Calculated properties

formula & space group & case & theory & calculated E$_{g}$^dir [eV] \\
\hline
SnCuScS₃ & P2₁/m & at the lattice parameters of YCuSnS₃ & HSE06 & 2.009 \\
ordered Ga$_{0.75}$Al$_{0.25}$As$_{0.25}$Sb$_{0.75}$ & Pmm2 & -1.2% biaxial strain parallel to (100) & PBEsol & 0.349 \\